IrCoGe2 (P21) by SCAN => calculated band gap 0.00 eV